Calculated properties

FeSi (Pm-3m); DFT-r2SCAN; volumetric mass density 6.87 g/cc; E_compound − E_competing phases 7 meV/atom; E_coh per atom 4.94 eV per atom; total DOS at the Fermi energy 0.13 per eV per atom; vs expt.: FeSi (cubic, P213): density 6.09 g/cm³